rev-vdW-DF2//r²SCAN+rVV10 gives (cyclopentadienyl)tris(dimethylamido)hafnium adsorbed on a full inhibitor layer of butanoic acid (bound by nPrCOOH + OH* → C4H7O2* + H2O; 3.4 per nm²), less one molecule per cell, on amorphous SiO₂ surface with an OH density of 4.1 nm⁻² (1.45 nm² supercell) (remark: not checked against measurements; one patch of a glass that a learned potential made; the slab has a lower form) an adsorption energy of the intact molecule, negative when bound of -1.10 eV.